{"formula": "low quartz (SiO₂)", "xc": "DFT (r2SCAN)", "bulk modulus B [GPa]": 38, "expt.": "bulk modulus 38 GPa (α-quartz)"}
{"formula": "trigonal Ga₅La₃GeO₁₄", "sg": "P3", "xc": "DFT (r2SCAN)", "magnetic moment [Bohr magnetons per atom]": 0.00}
{"formula": "cubic PtNi₄Mg", "sg": "F4̄3m", "xc": "DFT (r2SCAN)", "magnetic moment [Bohr magnetons per atom]": 0.39}
{"formula": "tetragonal ordered ScMg₀.₅Zn₁.₅ (001) surface", "sg": "P4/mmm", "xc": "DFT (r2SCAN)", "surface energy γ [J/m2]": 1.19}
{"formula": "rhombohedral Al₂SrS₄", "sg": "R3̄m", "xc": "hybrid DFT (HSE06)", "calculated minimum direct band gap [eV]": 2.48, "bandgap calculated with spin–orbit coupling (SOC) [eV]": 2.44}
{"formula": "spinel Ni₂GeO₄", "case": "temperature: 300, grain: 50", "xc": "DFT (PBEsol)", "proportion of heat-carrying phonon scattering caused by 4-phonon interactions at 300 K (Peierls-Boltzmann equation, DFT-PBEsol) [%]": 3.3, "mean free path at which the normalised cumulative κ_ph reaches 0.5 at 300 K in PBEsol BTE calculations [nm]": 150.4}
{"formula": "orthorhombic Tc₂Si", "sg": "Pnma", "xc": "DFT (r2SCAN)", "root mean square Fermi velocity [10⁵ m/s]": 2.47, "unscreened plasma frequency along a [eV]": 2.87, "plasma frequency along the b axis [eV]": 4.24, "Drude plasma frequency for E ∥ c [eV]": 2.46}
{"formula": "tetragonal Ni₄ZrP₂", "sg": "P4₂/mnm", "xc": "DFT (r2SCAN)", "volume per atom [Å³ per atom]": 12.0}